Task: estimate the transition-state theory on optB88-vdW//r2SCAN+rVV10 (no better than guessing on published processes) result for the initial uptake of MoO2Cl2 with no inhibitor on bare (110) face of NiAl vs. amorphous HfO₂ with 6.7 OH per nm² (precursor at 10 Pa) (remark: r2SCAN+rVV10 missed its lab check on sticking probabilities; first steps on ideal surfaces, not a film's selectivity; one patch of a glass that a learned potential made; this approach missed its lab check on selectivity; uptake on NiAl(110) may be too high).
Answer: log10 of the uptake rate on NiAl(110) over that on HfO2 (250 °C) 0.0 and log10 of the uptake rate on NiAl(110) over that on HfO2 (400 °C) -0.7